Simulation summary

bond scission in a free Co(CO)2(NO)(NH3) molecule to form Co(CO)(NO)(NH3) and CO / CCSD(T)//ωB97X-D3(BJ) (remark: not checked against measurements; some of this molecule's thresholds have a large triples correction) / energy required to break the bond at T = 0 K 1.34 eV
non-crystalline As2Se3, reaction As-Se + H2 → As-H + H-Se of one molecule with one As-Se bond, in the product structure for one 2.67 Å bond of the attacked AsSe3 unit, selected for low transition-state energy, the leaving Se bridging 2 As at an angle of 108° / r2SCAN+rVV10 (remark: a learned potential made the glass) / interatomic distance from the attacked As center to the leaving-group Se 3.56 angstrom / As–H distance (attacked atom to the molecule's attacking atom) 1.54 angstrom / attacking hydrogen–transferred hydrogen separation 2.59 angstrom / distance d(Se–H) between the leaving and transferred atoms 1.50 angstrom
clean InP(110) surface, reaction Te(C2H5)2(g) → TeC2H5* + C2H5* (dissociative adsorption; TeC2H5 goes to the In atom and C2H5 to the P atom) at two bonded surface atoms (bare In and bare P), in-plane supercell area of 1.47 nm² / r2SCAN+rVV10 / TS bond length of the new Te-In bond 2.91 angstrom / TS bond length of the new C-P bond 2.56 angstrom / saddle-point distance R(Te···C) of the bond broken in the reaction 2.95 angstrom / lower bound on the magnitude of the unstable-mode frequency at the transition state 317 cm^-1
orthorhombic HfO2 [Pca21], interstitial H paired with Si on the Hf site, charge 0, spin 1/2, about C1 symmetry, nucleus: Si with 3 O at 1.64 to 1.66 Å and 1 H at 1.88 Å, part of the defect and with the most spin / PBEsol on HSE06 geometries (remark: this charge is never the stable one; the electron may be partly the host's own; the isotropic part lacks core polarization) / A_iso(²⁹Si) -1041 MHz / anisotropic part b of the silicon-29 hyperfine interaction (where A∥ = a + 2b) -50.7 MHz
amorphous indium gallium zinc oxide with an atomic ratio of In:Ga:Zn = 2:3:1, Ga atom (bonded to 4 O at 1.81 to 1.89 Å) (the highest in coupling of 3 such), quenched sample no. 4, free of defects / HSE06 on r2SCAN geometries (remark: such values missed their lab check; a learned potential made the glass) / ⁷¹Ga NMR quadrupolar coupling parameter C_Q -13.7 MHz
4H-SiC, C self-interstitial paired with Al on the Si site, most favourable atomic arrangement for each defect charge / HSE06 (remark: not checked against measurements) / V_rel (q = 0) 13.9 Å3 / slope of the defect formation energy versus biaxial strain in the (001) plane (tensile positive) for charge state 0 -438 meV/% / strain derivative of the defect formation energy for uniaxial stress along [100] (tensile strain positive), charge state 0, minimum over defect orientations -300 meV/% / strain sensitivity of the defect formation energy under [100] uniaxial tensile stress, signed maximum over orientations (q = 0) -110 meV/%
2×1-reconstructed silicon (100) surface with each dimer capped by one OH and one H, every OH at the same end along the row, reaction O-H* + Ta(NMe2)5 → O-Ta(NMe2)4* + HNMe2 (first ligand exchange), in-plane supercell area of 1.18 nm² / HSE06-D3(BJ)//r2SCAN+rVV10 with a ωB97M-V cluster correction (remark: not checked against measurements) / E(pre-reaction complex) − E(surface) − E(gas-phase reactant) -1.05 eV / energy of the separated products relative to the separated reactants -1.48 eV / reaction energy ΔE_r before product desorption, referenced to the separated reactants -2.50 eV / desorption energy of the gaseous byproduct 1.02 eV
bilayer of α-In2Se3-type Ga2Te3, top layer fourfold side down and bottom layer fourfold side up, sliding from AcBbA BcCaB to AcBbA CaAbC stacking, stacking listed bottom to top, anions in uppercase / HSE06-D3(BJ) on r2SCAN+rVV10 geometries (remark: not checked against measurements; a layer's own planes slip at some shifts, so it may keep its form only by symmetry) / change in the electrostatic potential step (top vacuum minus bottom vacuum) 69.6 mV / switchable 2D polarisation (half the magnitude of the change in vertical dipole per unit area) 0.308 pC/m
a-InGaZnO4 model prepared by cooling at 270 K/ps, O atom (bonded to 3 In and 1 Zn; 2.60 Å from the defect) at an O vacancy with one H 4.0 Å away (charge +1; as H on metal; the missing O was bonded to 1 In and 2 Zn; the metals nearest to the vacant site are Zn at 1.8 Å, In at 2.2 Å, Zn at 2.3 Å, In at 2.8 Å and Ga at 3.1 Å) / r2SCAN (remark: such values missed their lab check; a learned potential made the glass; includes a lasting rearrangement of the glass) / electric quadrupole coupling constant C_Q of the O-17 nucleus 1.88 MHz / EFG asymmetry parameter η 0.70
amorphous indium gallium zinc oxide with an atomic ratio of In:Ga:Zn = 3:2:1, In atom (with a share of the trapped electrons; neighbours O at 2.12, 2.21, 2.22 and 2.34 Å; H at 2.11 Å; nearest metal Ga at 2.53 Å; 1.82 Å from the defect) at an O vacancy holding one H (charge -1; as H on metal; the missing O was bonded to 2 In and 1 Ga; nearest metals Ga at 1.7 Å, In at 1.8 Å, In at 2.2 Å, Ga at 3.1 Å and Ga at 3.4 Å) / r2SCAN ΔSCF (remark: not checked against measurements; a learned potential made the glass; it may ionize in a larger cell; metals trap two of the electrons, and in HSE06 such forms are almost never as stable as charge +1; without the cell's charged background, about 0.2 eV higher per unit of positive charge) / In 3d XPS binding energy shift vs. the mean over In atoms in the defect-free film -0.48 eV
amorphous indium gallium zinc oxide with an atomic ratio of In:Ga:Zn = 3:1:1, O atom (bonded to 3 In and 1 Zn; 2.57 Å from the defect) at an O vacancy holding two H (charge 0; as two H on metals; the missing O was bonded to 4 In; nearest metals In at 2.1 Å, In at 2.2 Å, In at 2.4 Å, In at 2.6 Å and In at 3.8 Å) / HSE06 on r2SCAN geometries (remark: such values missed their lab check; a learned potential made the glass; the structure isn't a minimum in HSE06) / electric quadrupole coupling constant C_Q of the O-17 nucleus 2.13 MHz
HfZrO4 [Pc], Fe on Hf's site, net spin 5 μB at charge -1 and 4 μB at charge -2 / r2SCAN (remark: such energies were too low in their lab check) / vertical emission energy for radiative electron capture at charge state -1 0.70 eV / Franck-Condon photoionization energy for electron release from charge -2 2.36 eV
formation of SiH3N(CH2)(CH3) and NH3 from SiH3N(CH3)2 and NH2 via gas-phase abstraction / ωB97X-D3(BJ) / entropy change of the reaction at 298 K and 1 bar 9.6 J/(mol K) / ΔZPVE from reactants to products 3.4 kJ/mol
alpha-quartz SiO2 [P3221], interstitial K, charge 0, spin 1/2, about C1 symmetry, nucleus: O with 2 Si at 1.60 to 1.75 Å and 1 K at 2.76 Å, 1.75 Å from the atom with the most spin / HSE06 (remark: this charge is never the stable one) / principal component of A(¹⁷O) with the smallest absolute value -96.2 MHz / intermediate-magnitude principal value of the ¹⁷O hyperfine tensor -98.1 MHz / largest-magnitude principal value of the ¹⁷O hyperfine tensor -154 MHz / core spin-polarisation contribution to A_iso(¹⁷O) 13.6 MHz
AlF3, recoiling Al atom, α-AlF3 structure, bonded to 6 F, 176-atom cell at 0 K, kicked about 3° off [11-20], 38° from pointing at a bonded neighbour, on a line that passes 0.2 Å from the Al atom 4.8 Å ahead, one trajectory after a recoil of 61.6 eV / r2SCAN molecular dynamics / PKA displacement at t = 36.44 fs 3.13 angstrom / PKA displacement at t = 53.77 fs 3.02 angstrom / PKA displacement at t = 81.64 fs 2.81 angstrom / PKA displacement at t = 121.73 fs 2.76 angstrom / PKA displacement at t = 180.29 fs 2.58 angstrom / PKA displacement at t = 272.61 fs 2.85 angstrom
the aqueous conversion of [WO2(C2HO4)(C2O4)(H2O)]⁻ (distorted octahedral, singlet, ligand bound by 3 carboxyl O, protonated at carboxyl O) to [WO2(C2HO4)(C2O4)]⁻ (octahedral, singlet, ligand bound by 4 carboxyl O, protonated at carboxyl O), balanced by liquid water; ligand, in any protonation state: oxalate / ωB97M-V/SMD//B3LYP-D4 with no outer waters (remark: not checked against measurements) / standard Gibbs free energy change at 25 °C -12.8 kJ/mol
PbF2(111) in the β phase, reaction PbH* + F* + H2(g) → PbH2* + HF(g) at a top Pb atom (originally bonded to 7 F), surface area of 1.35 nm² per cell / RPBE//r2SCAN+rVV10 (remark: not checked against measurements; a state may be metastable; may include a rearrangement of the surface) / reaction energy ΔE for taking up the ligand 1.17 eV
amorphous gallium zinc oxide with an atomic Ga:Zn ratio of 1:2, O atom (bonded to 4 Zn at 1.87 to 2.11 Å), quenched sample no. 4, free of defects / r2SCAN (remark: such values missed their lab check; a learned potential made the glass) / electric quadrupole coupling constant C_Q of the O-17 nucleus 2.67 MHz / EFG asymmetry parameter η 0.40
second intermediate in the aqueous cleavage of the Si-O bond of Si-OH at a corner of the cage Si4O6, whose other corners bear H (a cluster model of SiO2) by water (helped by H3PO4), 3 further explicit waters, etchant at 1 mol/L, associative path; at this point: adduct / ωB97M-V/SMD//B3LYP-D4 (remark: a structure keeps a stray imaginary mode) / Wiberg bond index of the Si–O bond to the leaving group 0.76 / IAO-derived charge of the silicon center 1.86 e / IAO-derived partial atomic charge on the O being displaced -0.90 e
amorphous In-Ga-Zn oxide (In:Ga:Zn = 1:3:2), O atom (bonded to 3 Ga; 1.80 Å from the defect) at an O vacancy (charge 0; the missing O was bonded to 3 Ga; nearest metals Ga at 1.6 Å, Ga at 2.5 Å, Zn at 2.6 Å, Ga at 2.6 Å and Ga at 3.3 Å) / LAK on r2SCAN geometries (remark: such values missed their lab check; a learned potential made the glass) / electric quadrupole coupling constant C_Q of the O-17 nucleus 5.19 MHz
P substituting for Ru at the Σ9 (221)[1-10] symmetric tilt grain boundary in CsCl-type RuAl, 1 solute atom per 0.80 nm² / PBEsol (remark: not checked against measurements; the fracture surfaces are metastable) / Δ(2γ_int) per solute atom in the Rice-Wang model, solute at its most stable site on either fracture surface (negative = embrittling) -1.91 eV
hydroxylated wurtzite ZnO(10-10) with 3.0 terminal OH, 3.0 bridging OH and 3.0 H2O per nm², reaction O-H* + AlMe2(OiPr) → O-AlMe(OiPr)* + CH4 (first ligand exchange), A = 1.34 nm² per surface cell / RPBE//r2SCAN+rVV10 (remark: not checked against measurements) / adsorption energy before reaction, E(adsorbed) − E(separated) -0.56 eV / overall reaction energy, from separated reactants to separated products -1.10 eV / reaction energy ΔE, separated reactants → separated products, at the most favorable site found -2.11 eV / energy of the adsorbed products relative to the separated reactants, before desorption -0.90 eV / desorption energy E_des (gaseous product) -0.21 eV
β-Si3N4(0001) (NH2: 6.0 nm⁻², NH: 6.0 nm⁻²), band of the antisymmetric N-H stretch of weakly hydrogen-bonded NH2 bonded to Si (2 modes per cell) at the reacting site after the step Ru(dmbd)(CO)3 → Ru(dmbd)(CO)2* + CO (dmbd = 2,3-dimethylbutadiene), in-plane cell area of 1.5 nm² / rev-vdW-DF2 (remark: not checked against measurements; the product may have lower forms) / per-cell infrared absorption intensity for light polarized normal to the surface 0.2 km/mol
Si3Ge (P-4m2) with Te on 3.12% of the Ge sites (3.8×10²⁰ cm⁻³), ordered alloy, periodic array of neutral dopants, at the undoped r2SCAN lattice, no spin-orbit coupling / LAK on r2SCAN geometries (remark: not checked against measurements) / doping-induced shift of the lowest level of the split conduction band edge -0.285 eV / fraction of conduction-band-edge spectral weight in the lowest of the split levels 64 % / doping-induced shift of the second-lowest level of the split conduction band edge 0.186 eV / spectral weight of the second-lowest level of the split conduction band edge 28 %